Task: estimate the r2SCAN+rVV10 result for a parallel bilayer of BN in Ab Ab stacking (compressed along the stacking direction at 4 GPa, stacking written bottom first, anions in caps) (remark: not checked against measurements).
Answer: energy (enthalpy) relative to Ab Bc stacking 63.05 meV per unit cell and vertical separation between the closest atomic planes of neighboring layers 3.293 Å